Relaxed structures from a DFT study of Ru(acac)3 adsorbed on Ru(10-15) precovered with 5.9 O per nm²

They can include metastable forms and reference structures, such as a clean host or a free molecule. Learned potentials proposed many of the starting structures, and made any amorphous part.

A slab (C15H21O16Ru101), relaxed in rev-vdW-DF2 with the first 50 atoms held:
153
Lattice="14.2115 0 0 -6.4626 11.9131 0 0 0 27.5" pbc="T T F"
Ru 7.378 0.919 6
Ru 6.086 3.301 6
Ru 4.793 5.684 6
Ru 3.501 8.067 6
Ru 2.208 10.449 6
Ru 0.273 0.148 6.134
Ru -1.02 2.53 6.134
Ru -2.312 4.913 6.134
Ru -3.605 7.296 6.134
Ru -4.897 9.678 6.134
Ru 4.793 1.058 6.803
Ru 3.501 3.441 6.803
Ru 2.208 5.824 6.803
Ru 0.916 8.206 6.803
Ru -0.377 10.589 6.803
Ru 11.899 0.287 6.937
Ru 10.607 2.67 6.937
Ru 9.314 5.053 6.937
Ru 8.022 7.435 6.937
Ru 6.729 9.818 6.937
Ru 2.208 1.198 7.607
Ru 0.916 3.581 7.607
Ru -0.377 5.963 7.607
Ru -1.669 8.346 7.607
Ru -2.962 10.729 7.607
Ru 9.314 0.427 7.741
Ru 8.022 2.81 7.741
Ru 6.729 5.192 7.741
Ru 5.437 7.575 7.741
Ru 4.144 9.957 7.741
Ru -0.377 1.338 8.41
Ru -1.669 3.72 8.41
Ru -2.962 6.103 8.41
Ru -4.254 8.485 8.41
Ru -5.547 10.868 8.41
Ru 6.729 0.567 8.544
Ru 5.437 2.949 8.544
Ru 4.144 5.332 8.544
Ru 2.852 7.714 8.544
Ru 1.559 10.097 8.544
Ru 11.25 1.477 9.214
Ru 9.957 3.86 9.214
Ru 8.665 6.242 9.214
Ru 7.372 8.625 9.214
Ru 6.08 11.008 9.214
Ru 4.144 0.706 9.348
Ru 2.852 3.089 9.348
Ru 1.559 5.471 9.348
Ru 0.267 7.854 9.348
Ru -1.026 10.237 9.348
Ru 8.65 1.612 9.968
Ru 7.39 4.005 10.023
Ru 6.081 6.39 10.022
Ru 4.803 8.763 10.027
Ru 3.495 11.164 10.005
Ru 1.548 0.835 10.099
Ru -1.004 5.614 10.132
Ru -2.309 8.013 10.122
Ru -3.603 10.37 10.113
Ru 0.284 3.223 10.152
Ru 6.09 1.755 10.821
Ru 4.78 4.137 10.834
Ru 3.509 6.528 10.821
Ru 2.206 8.887 10.819
Ru 0.903 11.303 10.81
Ru 13.144 0.977 10.919
Ru 11.895 3.388 10.907
Ru 10.569 5.741 10.941
Ru 9.312 8.113 10.921
Ru 7.994 10.524 10.968
Ru 3.507 1.916 11.632
Ru 2.175 4.279 11.61
Ru 0.888 6.649 11.624
Ru -0.411 9.021 11.61
Ru -1.668 11.39 11.649
Ru 8.021 5.892 11.715
Ru 5.409 10.664 11.677
Ru 10.638 1.115 11.764
Ru 9.328 3.546 11.764
Ru 6.698 8.273 11.763
Ru -2.934 9.247 12.338
Ru -4.267 11.52 12.34
Ru 0.881 2.006 12.423
Ru -0.299 4.447 12.371
Ru -1.63 6.844 12.351
Ru 7.931 1.205 12.534
Ru 6.692 3.679 12.503
Ru 4.138 8.431 12.516
Ru 2.827 10.75 12.456
Ru 5.399 6.005 12.56
Ru 12.572 2.211 13.129
Ru 11.309 4.606 13.136
Ru 8.646 9.364 13.146
O 9.57 2.106 13.195
Ru 9.982 6.924 13.196
O 2.541 1.296 13.288
Ru 5.534 1.365 13.294
Ru 4.122 3.835 13.333
Ru 2.812 6.182 13.336
Ru 1.569 8.525 13.343
Ru 0.283 10.995 13.296
Ru 7.31 11.638 13.275
O -3.835 8.742 13.988
O -0.083 1.513 14.12
O -1.26 3.948 14.052
O -2.502 6.356 14.053
H 3.546 11.504 14.26
O 7.402 3.858 14.449
O 5.265 9.072 14.525
O 4.729 2.385 14.592
O 0.72 9.81 14.631
O 3.192 4.804 14.658
O 5.854 6.253 14.65
O 2.047 7.306 14.715
Ru 6.985 7.993 14.677
C 5.214 10.302 14.947
O 8.622 6.77 15.019
O 8.201 9.546 15.141
C 3.853 10.88 15.155
C 6.335 11.128 15.243
H 3.1 10.106 15.345
C 7.741 10.827 15.29
H 9.939 4.626 15.471
C 6.989 3.716 15.644
H 12.532 0.17 15.704
C 5.457 5.703 15.802
H -4.511 11.575 15.76
H 3.846 11.618 15.971
H 8.651 2.444 16.098
H -3.146 5.821 16.147
H 0.629 0.771 16.202
H 7.06 1.665 16.182
C 8.997 6.396 16.21
H 4.195 7.406 16.219
C -5.535 11.631 16.155
C 6.005 4.523 16.265
C 10.075 5.36 16.285
C 7.613 2.591 16.425
C 4.439 6.425 16.638
H 3.518 5.825 16.66
O 6.61 8.21 16.674
H 5.659 4.19 17.246
H -5.534 11.198 17.171
H 10.055 4.843 17.252
C 8.47 6.895 17.407
H 7.565 2.75 17.51
C 7.401 7.782 17.59
H 4.798 6.542 17.67
H 8.952 6.532 18.314
C 7.081 8.292 18.97
H 7.358 9.357 19.03
H 5.999 8.23 19.153
H 7.623 7.745 19.75

A slab (C15H21O16Ru101), relaxed in rev-vdW-DF2 with the first 50 atoms held:
153
Lattice="14.2115 0 0 -6.4626 11.9131 0 0 0 27.5" pbc="T T F"
Ru 7.378 0.919 6
Ru 6.086 3.301 6
Ru 4.793 5.684 6
Ru 3.501 8.067 6
Ru 2.208 10.449 6
Ru 0.273 0.148 6.134
Ru -1.02 2.53 6.134
Ru -2.312 4.913 6.134
Ru -3.605 7.296 6.134
Ru -4.897 9.678 6.134
Ru 4.793 1.058 6.803
Ru 3.501 3.441 6.803
Ru 2.208 5.824 6.803
Ru 0.916 8.206 6.803
Ru -0.377 10.589 6.803
Ru 11.899 0.287 6.937
Ru 10.607 2.67 6.937
Ru 9.314 5.053 6.937
Ru 8.022 7.435 6.937
Ru 6.729 9.818 6.937
Ru 2.208 1.198 7.607
Ru 0.916 3.581 7.607
Ru -0.377 5.963 7.607
Ru -1.669 8.346 7.607
Ru -2.962 10.729 7.607
Ru 9.314 0.427 7.741
Ru 8.022 2.81 7.741
Ru 6.729 5.192 7.741
Ru 5.437 7.575 7.741
Ru 4.144 9.957 7.741
Ru -0.377 1.338 8.41
Ru -1.669 3.72 8.41
Ru -2.962 6.103 8.41
Ru -4.254 8.485 8.41
Ru -5.547 10.868 8.41
Ru 6.729 0.567 8.544
Ru 5.437 2.949 8.544
Ru 4.144 5.332 8.544
Ru 2.852 7.714 8.544
Ru 1.559 10.097 8.544
Ru 11.25 1.477 9.214
Ru 9.957 3.86 9.214
Ru 8.665 6.242 9.214
Ru 7.372 8.625 9.214
Ru 6.08 11.008 9.214
Ru 4.144 0.706 9.348
Ru 2.852 3.089 9.348
Ru 1.559 5.471 9.348
Ru 0.267 7.854 9.348
Ru -1.026 10.237 9.348
Ru 8.647 1.611 9.976
Ru 7.39 4.004 10.017
Ru 6.081 6.392 10.023
Ru 4.801 8.768 10.023
Ru 3.496 11.164 10.003
Ru 1.547 0.841 10.1
Ru -1.005 5.615 10.133
Ru -2.308 8.013 10.118
Ru -3.6 10.373 10.117
Ru 0.288 3.222 10.154
Ru 6.061 1.761 10.822
Ru 4.776 4.157 10.816
Ru 3.517 6.524 10.809
Ru 2.202 8.89 10.817
Ru 0.902 11.287 10.81
Ru 13.148 0.974 10.917
Ru 11.89 3.385 10.907
Ru 10.565 5.748 10.942
Ru 9.318 8.118 10.921
Ru 7.997 10.518 10.968
Ru 3.51 1.919 11.635
Ru 0.89 6.641 11.598
Ru -0.411 9.023 11.629
Ru -1.672 11.397 11.618
Ru 2.173 4.284 11.658
Ru 8.029 5.898 11.707
Ru 5.41 10.665 11.674
Ru 10.636 1.107 11.766
Ru 9.323 3.551 11.763
Ru 6.702 8.284 11.757
Ru -2.922 9.255 12.339
Ru -4.268 11.518 12.336
Ru 0.869 1.996 12.431
Ru -0.318 4.44 12.372
Ru -1.629 6.838 12.351
Ru 7.947 1.229 12.5
Ru 6.695 3.664 12.495
Ru 4.14 8.447 12.498
Ru 2.816 10.754 12.468
Ru 5.38 6.012 12.555
Ru 12.57 2.206 13.133
Ru 11.306 4.605 13.14
Ru 8.653 9.364 13.15
O 9.575 2.105 13.191
Ru 9.989 6.93 13.202
O 2.54 1.286 13.283
Ru 5.527 1.367 13.35
Ru 4.136 3.861 13.288
Ru 2.851 6.146 13.281
Ru 1.514 8.584 13.336
Ru 7.312 11.632 13.279
Ru 0.315 10.966 13.367
O -3.826 8.752 13.989
O -0.091 1.504 14.137
O -1.273 3.939 14.065
O -2.497 6.353 14.054
H 3.56 11.51 14.237
O 7.447 3.814 14.434
O 5.242 9.051 14.498
O 4.569 2.605 14.568
O 5.861 6.193 14.625
O 2.002 7.116 14.586
Ru 6.965 7.956 14.658
O 0.86 9.704 14.727
O 6.132 0.244 14.764
C 5.202 10.282 14.93
O 8.616 6.767 15.029
O 8.176 9.499 15.144
C 3.851 10.878 15.135
C 6.328 11.098 15.237
H 3.08 10.124 15.327
C 7.731 10.786 15.291
H 10.031 4.691 15.546
C 7.076 3.702 15.641
H 12.529 0.138 15.703
C 5.446 5.614 15.757
H -4.515 11.507 15.777
H 3.855 11.623 15.946
H 8.78 2.489 16.087
H 0.635 0.723 16.202
H -3.128 5.97 16.174
C 8.986 6.426 16.232
H 4.159 7.289 16.206
C -5.542 11.579 16.162
H 7.208 1.682 16.257
C 6.052 4.482 16.251
C 10.122 5.457 16.335
H 3.376 5.699 16.285
C 7.751 2.628 16.447
C 4.308 6.247 16.503
O 6.508 8.131 16.639
H 5.701 4.131 17.223
H -5.555 11.149 17.179
H 10.137 4.971 17.318
C 8.404 6.897 17.416
H 7.737 2.836 17.524
H 4.476 6.189 17.588
C 7.285 7.723 17.577
H 8.883 6.558 18.333
C 6.885 8.187 18.953
H 7.074 9.27 19.033
H 5.807 8.036 19.1
H 7.444 7.673 19.742

A slab (C15H21O16Ru101), relaxed in rev-vdW-DF2 with the first 50 atoms held:
153
Lattice="14.2115 0 0 -6.4626 11.9131 0 0 0 27.5" pbc="T T F"
Ru 7.378 0.919 6
Ru 6.086 3.301 6
Ru 4.793 5.684 6
Ru 3.501 8.067 6
Ru 2.208 10.449 6
Ru 0.273 0.148 6.134
Ru -1.02 2.53 6.134
Ru -2.312 4.913 6.134
Ru -3.605 7.296 6.134
Ru -4.897 9.678 6.134
Ru 4.793 1.058 6.803
Ru 3.501 3.441 6.803
Ru 2.208 5.824 6.803
Ru 0.916 8.206 6.803
Ru -0.377 10.589 6.803
Ru 11.899 0.287 6.937
Ru 10.607 2.67 6.937
Ru 9.314 5.053 6.937
Ru 8.022 7.435 6.937
Ru 6.729 9.818 6.937
Ru 2.208 1.198 7.607
Ru 0.916 3.581 7.607
Ru -0.377 5.963 7.607
Ru -1.669 8.346 7.607
Ru -2.962 10.729 7.607
Ru 9.314 0.427 7.741
Ru 8.022 2.81 7.741
Ru 6.729 5.192 7.741
Ru 5.437 7.575 7.741
Ru 4.144 9.957 7.741
Ru -0.377 1.338 8.41
Ru -1.669 3.72 8.41
Ru -2.962 6.103 8.41
Ru -4.254 8.485 8.41
Ru -5.547 10.868 8.41
Ru 6.729 0.567 8.544
Ru 5.437 2.949 8.544
Ru 4.144 5.332 8.544
Ru 2.852 7.714 8.544
Ru 1.559 10.097 8.544
Ru 11.25 1.477 9.214
Ru 9.957 3.86 9.214
Ru 8.665 6.242 9.214
Ru 7.372 8.625 9.214
Ru 6.08 11.008 9.214
Ru 4.144 0.706 9.348
Ru 2.852 3.089 9.348
Ru 1.559 5.471 9.348
Ru 0.267 7.854 9.348
Ru -1.026 10.237 9.348
Ru 8.649 1.611 9.976
Ru 7.388 4.003 10.019
Ru 6.084 6.39 10.02
Ru 4.802 8.763 10.03
Ru 3.499 11.165 10.003
Ru 1.547 0.837 10.098
Ru -1.004 5.616 10.129
Ru -2.309 8.013 10.12
Ru -3.599 10.374 10.121
Ru 0.287 3.223 10.156
Ru 6.07 1.767 10.819
Ru 4.774 4.137 10.839
Ru 3.504 6.543 10.819
Ru 2.219 8.882 10.802
Ru 0.891 11.286 10.82
Ru 13.148 0.973 10.918
Ru 11.89 3.383 10.907
Ru 10.567 5.746 10.938
Ru 9.307 8.121 10.925
Ru 8.001 10.526 10.969
Ru 3.508 1.921 11.642
Ru 2.173 4.29 11.59
Ru -0.412 9.022 11.609
Ru -1.665 11.389 11.614
Ru 8.023 5.89 11.712
Ru 0.888 6.647 11.657
Ru 5.419 10.665 11.674
Ru 10.637 1.109 11.764
Ru 9.321 3.55 11.764
Ru 6.703 8.27 11.764
Ru -1.65 6.837 12.347
Ru -2.921 9.253 12.336
Ru -4.265 11.528 12.339
Ru 0.874 2.009 12.427
Ru -0.317 4.435 12.37
Ru 7.953 1.227 12.502
Ru 6.687 3.678 12.514
Ru 5.414 6.009 12.532
Ru 4.106 8.42 12.54
Ru 2.812 10.773 12.456
Ru 12.57 2.211 13.132
Ru 11.304 4.609 13.139
O 9.577 2.109 13.194
Ru 9.98 6.926 13.197
Ru 8.636 9.367 13.151
O 2.538 1.301 13.294
Ru 4.17 3.766 13.342
Ru 2.812 6.226 13.284
Ru 1.584 8.506 13.286
Ru 7.319 11.65 13.278
Ru 5.528 1.398 13.357
Ru 0.291 10.984 13.362
O -3.839 8.751 13.976
O -0.083 1.525 14.13
O -1.275 3.945 14.065
O -2.509 6.356 14.063
H 3.582 11.55 14.212
O 7.421 3.864 14.452
O 3.087 4.906 14.54
O 5.265 9.104 14.515
O 5.842 6.274 14.621
O 0.839 9.53 14.62
O 4.7 2.526 14.688
Ru 6.978 8.017 14.675
O 6.156 0.212 14.766
C 5.22 10.337 14.934
O 8.611 6.798 15.034
C 3.865 10.933 15.121
O 8.202 9.556 15.152
C 6.347 11.15 15.246
H 3.098 10.174 15.315
C 7.751 10.84 15.298
H 9.963 4.684 15.53
H 12.548 0.195 15.705
C 7.021 3.75 15.652
C 5.455 5.72 15.774
H -4.495 11.576 15.765
H 3.857 11.686 15.924
H 8.695 2.508 16.129
H 4.111 7.372 16.122
H 0.652 0.784 16.2
H 7.109 1.718 16.243
H -3.146 5.914 16.174
C 8.99 6.453 16.234
C -5.52 11.642 16.159
C 6.025 4.565 16.259
C 10.085 5.437 16.327
C 7.657 2.655 16.46
H 3.511 5.776 16.65
C 4.398 6.422 16.587
O 6.566 8.224 16.668
H 5.677 4.236 17.241
H -5.521 11.214 17.177
H 10.078 4.941 17.305
C 8.453 6.964 17.422
H 7.616 2.848 17.54
H 4.755 6.615 17.608
C 7.364 7.829 17.592
H 8.943 6.628 18.334
C 7.03 8.353 18.964
H 7.26 9.43 18.999
H 5.952 8.248 19.156
H 7.599 7.846 19.752

A slab (C15H21O16Ru101), relaxed in rev-vdW-DF2 with the first 50 atoms held:
153
Lattice="14.2115 0 0 -6.4626 11.9131 0 0 0 27.5" pbc="T T F"
Ru 7.378 0.919 6
Ru 6.086 3.301 6
Ru 4.793 5.684 6
Ru 3.501 8.067 6
Ru 2.208 10.449 6
Ru 0.273 0.148 6.134
Ru -1.02 2.53 6.134
Ru -2.312 4.913 6.134
Ru -3.605 7.296 6.134
Ru -4.897 9.678 6.134
Ru 4.793 1.058 6.803
Ru 3.501 3.441 6.803
Ru 2.208 5.824 6.803
Ru 0.916 8.206 6.803
Ru -0.377 10.589 6.803
Ru 11.899 0.287 6.937
Ru 10.607 2.67 6.937
Ru 9.314 5.053 6.937
Ru 8.022 7.435 6.937
Ru 6.729 9.818 6.937
Ru 2.208 1.198 7.607
Ru 0.916 3.581 7.607
Ru -0.377 5.963 7.607
Ru -1.669 8.346 7.607
Ru -2.962 10.729 7.607
Ru 9.314 0.427 7.741
Ru 8.022 2.81 7.741
Ru 6.729 5.192 7.741
Ru 5.437 7.575 7.741
Ru 4.144 9.957 7.741
Ru -0.377 1.338 8.41
Ru -1.669 3.72 8.41
Ru -2.962 6.103 8.41
Ru -4.254 8.485 8.41
Ru -5.547 10.868 8.41
Ru 6.729 0.567 8.544
Ru 5.437 2.949 8.544
Ru 4.144 5.332 8.544
Ru 2.852 7.714 8.544
Ru 1.559 10.097 8.544
Ru 11.25 1.477 9.214
Ru 9.957 3.86 9.214
Ru 8.665 6.242 9.214
Ru 7.372 8.625 9.214
Ru 6.08 11.008 9.214
Ru 4.144 0.706 9.348
Ru 2.852 3.089 9.348
Ru 1.559 5.471 9.348
Ru 0.267 7.854 9.348
Ru -1.026 10.237 9.348
Ru 8.652 1.612 9.968
Ru 7.383 4.004 10.018
Ru 6.087 6.394 10.012
Ru 4.807 8.763 10.026
Ru 3.502 11.166 10.002
Ru 1.548 0.832 10.1
Ru -2.321 8 10.107
Ru -3.601 10.375 10.14
Ru 0.286 3.226 10.16
Ru -1.008 5.621 10.153
Ru 6.064 1.77 10.81
Ru 4.778 4.129 10.822
Ru 3.499 6.542 10.822
Ru 2.209 8.88 10.809
Ru 0.878 11.274 10.846
Ru 13.151 0.969 10.916
Ru 11.894 3.377 10.898
Ru 10.575 5.742 10.939
Ru 9.3 8.116 10.922
Ru 8.004 10.53 10.966
Ru 2.164 4.274 11.593
Ru -0.354 9.063 11.624
Ru -1.67 11.415 11.592
Ru 3.51 1.914 11.651
Ru 8.016 5.888 11.707
Ru 0.916 6.637 11.661
Ru 5.425 10.664 11.672
Ru 10.642 1.111 11.763
Ru 9.319 3.548 11.755
Ru 6.704 8.269 11.768
Ru 0.893 2.006 12.433
Ru -0.319 4.441 12.38
Ru -1.68 6.787 12.427
Ru -3.017 9.249 12.401
Ru -4.257 11.529 12.362
Ru 7.966 1.233 12.491
Ru 6.675 3.663 12.529
Ru 5.438 6.01 12.507
Ru 4.123 8.42 12.54
Ru 2.83 10.784 12.451
Ru 12.579 2.202 13.128
Ru 11.289 4.591 13.136
O 9.591 2.115 13.192
Ru 9.939 6.886 13.227
Ru 8.632 9.355 13.16
O 2.58 1.319 13.338
Ru 5.484 1.471 13.306
Ru 4.175 3.757 13.307
Ru 2.815 6.242 13.286
Ru 1.66 8.515 13.3
O -1.34 8.574 13.266
Ru 7.326 11.644 13.279
Ru 0.351 11.005 13.394
O -0.072 1.52 14.128
O -1.274 3.933 14.065
O -2.599 6.273 14.145
O -3.93 8.688 14.061
H 3.547 11.561 14.228
O 7.466 3.769 14.474
O 3.08 4.791 14.467
O 5.219 9.11 14.53
O 5.881 6.187 14.632
O 0.958 9.605 14.627
O 5.95 0.31 14.677
Ru 6.921 7.996 14.679
C 5.188 10.345 14.944
O 8.541 6.754 15.032
O 8.139 9.534 15.148
C 3.843 10.957 15.142
C 6.318 11.156 15.239
C 7.716 10.828 15.293
H 3.07 10.212 15.357
H 9.84 4.591 15.493
C 6.944 3.611 15.625
H 12.529 0.205 15.694
C 5.386 5.586 15.7
H -4.518 11.501 15.795
H 3.86 11.724 15.931
C 5.83 4.337 16.118
H 4.071 7.255 16.069
H 0.655 0.755 16.197
H 8.636 2.455 16.233
H 10.94 5.781 16.214
C 8.873 6.35 16.226
C -5.547 11.604 16.17
H 7.082 1.599 16.282
C 9.948 5.313 16.319
C 7.577 2.563 16.5
C 4.357 6.303 16.532
H 3.468 5.663 16.621
O 6.492 8.187 16.666
H 5.387 3.969 17.046
H -5.583 11.184 17.19
H 9.901 4.786 17.279
C 8.309 6.826 17.418
H 4.74 6.498 17.544
H 7.465 2.783 17.57
C 7.254 7.731 17.593
H 8.764 6.442 18.33
C 6.919 8.232 18.974
H 5.83 8.228 19.123
H 7.255 9.277 19.064
H 7.406 7.641 19.758

A slab (C15H21O16Ru101), relaxed in rev-vdW-DF2 with the first 50 atoms held:
153
Lattice="14.2115 0 0 -6.4626 11.9131 0 0 0 27.5" pbc="T T F"
Ru 7.378 0.919 6
Ru 6.086 3.301 6
Ru 4.793 5.684 6
Ru 3.501 8.067 6
Ru 2.208 10.449 6
Ru 0.273 0.148 6.134
Ru -1.02 2.53 6.134
Ru -2.312 4.913 6.134
Ru -3.605 7.296 6.134
Ru -4.897 9.678 6.134
Ru 4.793 1.058 6.803
Ru 3.501 3.441 6.803
Ru 2.208 5.824 6.803
Ru 0.916 8.206 6.803
Ru -0.377 10.589 6.803
Ru 11.899 0.287 6.937
Ru 10.607 2.67 6.937
Ru 9.314 5.053 6.937
Ru 8.022 7.435 6.937
Ru 6.729 9.818 6.937
Ru 2.208 1.198 7.607
Ru 0.916 3.581 7.607
Ru -0.377 5.963 7.607
Ru -1.669 8.346 7.607
Ru -2.962 10.729 7.607
Ru 9.314 0.427 7.741
Ru 8.022 2.81 7.741
Ru 6.729 5.192 7.741
Ru 5.437 7.575 7.741
Ru 4.144 9.957 7.741
Ru -0.377 1.338 8.41
Ru -1.669 3.72 8.41
Ru -2.962 6.103 8.41
Ru -4.254 8.485 8.41
Ru -5.547 10.868 8.41
Ru 6.729 0.567 8.544
Ru 5.437 2.949 8.544
Ru 4.144 5.332 8.544
Ru 2.852 7.714 8.544
Ru 1.559 10.097 8.544
Ru 11.25 1.477 9.214
Ru 9.957 3.86 9.214
Ru 8.665 6.242 9.214
Ru 7.372 8.625 9.214
Ru 6.08 11.008 9.214
Ru 4.144 0.706 9.348
Ru 2.852 3.089 9.348
Ru 1.559 5.471 9.348
Ru 0.267 7.854 9.348
Ru -1.026 10.237 9.348
Ru 8.683 1.611 10.022
Ru 7.364 3.99 9.999
Ru 6.101 6.403 10.04
Ru 4.805 8.755 10.014
Ru 3.506 11.16 10.028
Ru 1.554 0.832 10.109
Ru 0.263 3.236 10.132
Ru -1.011 5.601 10.132
Ru -2.338 7.994 10.114
Ru -3.589 10.386 10.181
Ru 6.079 1.755 10.799
Ru 4.78 4.127 10.775
Ru 3.481 6.513 10.841
Ru 2.191 8.922 10.82
Ru 0.929 11.283 10.785
Ru 11.875 3.396 10.938
Ru 9.312 8.131 10.927
Ru 7.996 10.516 10.919
Ru 13.191 0.968 10.971
Ru 10.604 5.722 10.951
Ru 2.154 4.301 11.616
Ru 0.893 6.64 11.604
Ru -0.371 9.061 11.644
Ru -1.68 11.424 11.634
Ru 3.512 1.904 11.676
Ru 9.278 3.475 11.678
Ru 8.033 5.837 11.715
Ru 5.428 10.649 11.679
Ru 10.594 1.121 11.775
Ru 6.651 8.227 11.814
Ru 0.903 2.043 12.345
Ru -0.305 4.468 12.338
Ru -1.702 6.768 12.359
Ru -2.957 9.222 12.428
Ru -4.261 11.574 12.418
Ru 7.952 1.237 12.505
Ru 6.705 3.64 12.479
Ru 5.413 6.011 12.511
Ru 4.094 8.376 12.476
Ru 2.847 10.791 12.515
Ru 12.564 2.155 13.136
Ru 9.927 6.941 13.171
Ru 8.633 9.308 13.181
Ru 5.455 1.421 13.318
Ru 4.179 3.797 13.324
Ru 11.102 4.609 13.261
O -1.288 8.458 13.345
Ru 1.574 8.615 13.3
Ru 0.292 10.94 13.269
Ru 7.29 11.737 13.272
O 2.524 1.455 13.382
Ru 2.817 6.149 13.378
O 9.139 5.196 13.487
O 7.145 8.266 13.732
O -1.343 4.044 13.911
O 5.917 4.726 13.97
O -3.907 8.578 14.129
O -5.22 11.01 14.102
H 3.875 8.918 14.545
O 3.953 11.492 14.512
O 8.401 1.552 14.598
O 3.152 4.725 14.602
O 1.889 7.366 14.61
Ru 10.488 1.622 14.719
C 4.954 10.761 14.913
C 5.854 0.153 15.236
O 12.461 1.72 15.158
O 10.633 3.62 15.232
H 5.562 8.704 15.196
C 4.663 9.33 15.223
O 0.377 11.152 15.234
C 6.278 11.211 15.204
C 13.276 0.627 15.287
C 7.452 2.157 15.275
H 8.252 4.146 15.291
H -2.205 10.614 15.317
C 6.162 1.573 15.403
H 3.704 0.388 15.521
H 6.911 10.437 15.645
H 0.776 1.828 15.785
C -1.951 11.591 15.751
H -1.947 5.671 15.909
H 5.444 2.164 15.978
C 7.738 3.447 15.964
H 10.56 6.119 16.071
H 0.951 0.1 16.2
C 0.248 0.94 16.165
H 4.183 9.267 16.216
H 6.808 3.904 16.32
C 10.978 4.044 16.415
C -2.857 5.49 16.505
O 10.282 1.122 16.694
H 8.397 3.256 16.828
H -1.885 11.474 16.849
H -0.113 1.166 17.184
H -2.676 5.796 17.541
C 10.979 3.245 17.562
C 10.635 1.884 17.663
H 11.264 3.743 18.488
H 11.449 0.433 19.004
C 10.663 1.204 19.007
H 9.708 0.688 19.178
H 10.854 1.908 19.825

A slab (O10Ru100), relaxed in rev-vdW-DF2 with the first 50 atoms held:
110
Lattice="14.2115 0 0 -6.4626 11.9131 0 0 0 27.5" pbc="T T F"
Ru 7.378 0.919 6
Ru 6.086 3.301 6
Ru 4.793 5.684 6
Ru 3.501 8.067 6
Ru 2.208 10.449 6
Ru 0.273 0.148 6.134
Ru -1.02 2.53 6.134
Ru -2.312 4.913 6.134
Ru -3.605 7.296 6.134
Ru -4.897 9.678 6.134
Ru 4.793 1.058 6.803
Ru 3.501 3.441 6.803
Ru 2.208 5.824 6.803
Ru 0.916 8.206 6.803
Ru -0.377 10.589 6.803
Ru 11.899 0.287 6.937
Ru 10.607 2.67 6.937
Ru 9.314 5.053 6.937
Ru 8.022 7.435 6.937
Ru 6.729 9.818 6.937
Ru 2.208 1.198 7.607
Ru 0.916 3.581 7.607
Ru -0.377 5.963 7.607
Ru -1.669 8.346 7.607
Ru -2.962 10.729 7.607
Ru 9.314 0.427 7.741
Ru 8.022 2.81 7.741
Ru 6.729 5.192 7.741
Ru 5.437 7.575 7.741
Ru 4.144 9.957 7.741
Ru -0.377 1.338 8.41
Ru -1.669 3.72 8.41
Ru -2.962 6.103 8.41
Ru -4.254 8.485 8.41
Ru -5.547 10.868 8.41
Ru 6.729 0.567 8.544
Ru 5.437 2.949 8.544
Ru 4.144 5.332 8.544
Ru 2.852 7.714 8.544
Ru 1.559 10.097 8.544
Ru 11.25 1.477 9.214
Ru 9.957 3.86 9.214
Ru 8.665 6.242 9.214
Ru 7.372 8.625 9.214
Ru 6.08 11.008 9.214
Ru 4.144 0.706 9.348
Ru 2.852 3.089 9.348
Ru 1.559 5.471 9.348
Ru 0.267 7.854 9.348
Ru -1.026 10.237 9.348
Ru 8.654 1.613 9.972
Ru 7.395 4.002 10.023
Ru 6.092 6.387 10.011
Ru 4.795 8.77 10.018
Ru 3.501 11.164 10.017
Ru 1.556 0.844 10.104
Ru -1.006 5.611 10.141
Ru -2.31 8.008 10.139
Ru -3.601 10.367 10.122
Ru 0.284 3.223 10.162
Ru 6.085 1.745 10.815
Ru 4.769 4.135 10.815
Ru 3.499 6.52 10.791
Ru 2.193 8.895 10.801
Ru 0.902 11.303 10.809
Ru 13.144 0.978 10.933
Ru 11.904 3.382 10.92
Ru 10.583 5.727 10.934
Ru 9.289 8.123 10.915
Ru 8 10.506 10.922
Ru 3.52 1.915 11.632
Ru 2.189 4.291 11.636
Ru 0.887 6.653 11.633
Ru -0.419 9.03 11.616
Ru 6.686 8.267 11.736
Ru 5.386 10.632 11.743
Ru -1.666 11.396 11.66
Ru 10.636 1.107 11.77
Ru 9.321 3.549 11.78
Ru 8.006 5.881 11.753
Ru -4.275 11.511 12.342
Ru 0.886 2.013 12.438
Ru -0.29 4.448 12.38
Ru -1.628 6.839 12.365
Ru -2.961 9.234 12.369
Ru 7.948 1.221 12.531
Ru 6.677 3.691 12.458
Ru 5.432 6.03 12.463
Ru 4.119 8.416 12.465
Ru 2.845 10.726 12.455
Ru 12.573 2.195 13.147
Ru 9.966 6.938 13.145
Ru 8.614 9.39 13.106
Ru 7.336 11.58 13.14
O 9.59 2.108 13.193
Ru 11.305 4.613 13.152
O 2.546 1.295 13.274
Ru 5.564 1.394 13.301
Ru 0.296 11.009 13.3
Ru 4.212 3.906 13.37
Ru 2.914 6.221 13.353
Ru 1.611 8.541 13.353
O -1.245 3.939 14.047
O -3.981 8.745 14.03
O -0.098 1.338 14.102
O -2.566 6.365 14.06
O 4.861 2.479 14.594
O 0.731 9.813 14.608
O 3.563 5.025 14.731
O 2.183 7.378 14.715
